monoclinic HfO2(001) surface after amination, with 3.8 bridging NH2 per nm² and 3.8 bridging OH per nm², band of the antisymmetric N-H stretch of weakly hydrogen-bonded NH2 bonded to two Hf (2 modes per cell) at the reacting site after the step N-H* + HfCl4 → N-HfCl3* + HCl, 1.1 nm² cell; r2SCAN+rVV10 (remark: not checked against measurements; the product may have lower forms); per-cell infrared absorption intensity for light polarized normal to the surface 0.2 km/mol